formula  symmetry  functional  Vzz at the Sc nucleus [×10²¹ V/m²]  scandium electric field gradient (EFG) asymmetry parameter  Sc quadrupolar coupling constant CQ (absolute value) [MHz]  position of the highest-frequency peak in the scandium NQR spectrum [MHz]
SrAgScTe3  Pnma, no. 62  r²SCAN+rVV10  -1.20  0.27  6.39  1.36